Within r²SCAN+U, Ba6FeO7 (space group Immm, orthorhombic) is found to have a formation energy of -2.7 eV/atom. CoThS3 (space group Cmcm) was studied in DFT (r2SCAN), where its density equals 6.52 g/cm³, its energy above competing phases equals 94 meV/atom and its cohesive energy equals 5.41 eV/atom. NaTl2YF6 (space group Fm-3m, cubic) was studied in hybrid DFT (HSE06), where its computed least direct gap equals 5.77 eV. Er2RhPt (space group P4/mmm, tetragonal) was studied in DFT (r2SCAN) (remark: 4f levels left out), where its computed band gap equals 0.0 eV. NiCoO3 (space group R3) was studied in hybrid DFT (HSE06), where its computed least direct gap equals 2.31 eV and its density equals 6.36 g/cm³. Within r²SCAN+U, Co2MnO4 (space group Fd-3m) is found to have a largest atomic moment of 3.92 μB, a magnetisation of 0.00 T and a lead of parallel spins over the best other order of -18 meV per magnetic atom. Experimentally, Co2MnO4 (Fd-3m) has a saturation moment per atom of 0.0057 μB (spinel). Within r²SCAN+U+rVV10, Rb2MnTiCl6 (space group C2/m, monoclinic) is found to have an energy above competing phases of -10 meV/atom. Within hybrid DFT (HSE06), Sr2ThS3 (space group P6_3/mmc, hexagonal) is found to have a computed band gap of 0.1 eV. BaOs2B2 (space group I4/mmm) was studied in DFT (PBE), where its density equals 9.64 g/cm³, its energy above competing phases equals 18 meV/atom, its cohesive energy equals 6.42 eV/atom and its states at Fermi level equals 0.77 per eV per atom. Within evGW0, Na4BaP2 (space group R-3m) is found to have a computed band gap of 2.1 eV. EuNb3S6 (space group P6_322, hexagonal) was studied in DFT (r2SCAN), where its bulk modulus equals 68 GPa. Within DFT (r2SCAN), half-Heusler HfRhSb is found to have a volume of 20 Å³/atom. CmPS (space group Pnma) was studied in r²SCAN+rVV10, where its largest atomic moment equals 6.68 μB, its magnetisation equals 0.00 T, its size of the spin polarisation at Fermi level equals 0.0 % and its lead of parallel spins over the best other order equals -16 meV per magnetic atom. GdNi3IrB (space group C222, orthorhombic) was studied in DFT (r2SCAN), where its volume equals 13 Å³/atom. Within r²SCAN+rVV10, rubidium hexachlorotechnetate (space group Fm-3m, cubic) is found to have a spin polarisation of a current along its best direction of 0.0 %, a largest altermagnetic splitting of 0.00 eV and a mean altermagnetic splitting of 0.000 eV. Within DFT (r2SCAN), ThMnCo4 (space group F-43m, cubic) is found to have a net magnetic moment of 1.5 μB/atom. Within PBEsol+DMFT at 600 K, Fe3ZrN4 (space group Pm-3m, cubic) (double counting: following, kelvin: 600) is found to have a magnetic ions' share of the states at the poorer edge of the gap by DMFT, taken as 0 if there is no gap or a wide band sets it of 0.0 %. CoNiB2 (space group Pmn21) was studied in DFT (r2SCAN), where its formation energy equals -0.3 eV/atom. NiMo2O7 (space group P6_3/mmc, hexagonal) was studied in r²SCAN+U (remark: the magnetic order is undecided), where its net magnetic moment equals 0.2 μB/atom. Within DFT (PBE), Cs3TeI (space group Pnma) is found to have a net magnetic moment of 0.0 μB/atom. Within r²SCAN+U, MnPdF4 (space group Cmmm) is found to have a largest atomic moment of 4.28 μB and a magnetisation of 0.99 T. strontium nitride iodide (space group R-3m, rhombohedral) (NSP calculation) was studied in r²SCAN+rVV10, where its density equals 4.94 g/cm³ and its cohesive energy equals 3.88 eV/atom. Al(SO4)F (space group Pna2_1, orthorhombic) was studied in hybrid DFT (HSE06), where its volume equals 12 Å³/atom. Within DFT (r2SCAN), SrRh2B2 (space group Fddd, orthorhombic) is found to have a bulk modulus of 152 GPa.